bare Ag(111), ordered monolayer of the phosphonic acid C12H27O3P (R-PO(OH)2 → RPO3* + H2, R = dodecyl), 3.47 molecules per nm², 1 per cell
functional: optB88-vdW on rev-vdW-DF2 geometries
remark: not checked against measurements; noisy by about 0.05 eV
work function of the surface without the monolayer: 4.77 eV